tetragonal Pt3ReSi4Y2 (P-4m2, #115) / HSE06 / enthalpy of formation: -1.11 eV atom⁻¹
monoclinic O6SnSr2Zr (C2/m, #12) / RPA@r²SCAN / enthalpy of formation: -3.08 eV atom⁻¹
rhombohedral Cr2CuIO6 (R3, #146) / HSE06 (remark: doubtful: it includes the strain energy of another functional's geometry) / enthalpy of formation: -1.13 eV atom⁻¹
MgScZr (I4mm) / MS2 / enthalpy of formation: -0.05 eV atom⁻¹
cubic BaPRb (F-43m, #216) / HSE06 / enthalpy of formation: -0.69 eV atom⁻¹
orthorhombic niobium(IV) carbide (Immm, #71) / LDA (remark: doubtful: it includes the strain energy of another functional's geometry) / enthalpy of formation: -0.62 eV atom⁻¹; vs lab value: NbC (NaCl type, Fm-3m): formation enthalpy -0.7162 eV/atom
triclinic C8H9NO (P-1, #2) / rVV10 / enthalpy of formation: -0.24 eV atom⁻¹
Zr3Cr2C2N3 (I4mm) / PET-OMat-S (machine-learned potential) / enthalpy of formation: -0.87 eV atom⁻¹
cubic Co6TiW (Fm-3m, #225) / PET-OMat-S (machine-learned potential) / enthalpy of formation: -0.18 eV atom⁻¹
TaNbAu8Ag2 (P4/mmm) / PBEsol / enthalpy of formation: -0.09 eV atom⁻¹
trigonal CdMg5S5Se (P3m1, #156) / PET-OMAD-S (machine-learned potential) / enthalpy of formation: -1.25 eV atom⁻¹
orthorhombic AlAuSr2 (Amm2, #38) / r²SCAN / enthalpy of formation: -0.52 eV atom⁻¹